Ba6RhP2Br3 [No. 12] was studied in r2SCAN+rVV10, where its field gradient Vzz (Rh) equals -0.161 ×10²¹ V/m², its field gradient's asymmetry (Rh) equals 0.57, its field gradient Vzz (P) equals 1.55 ×10²¹ V/m² and its field gradient's asymmetry (P) equals 0.01.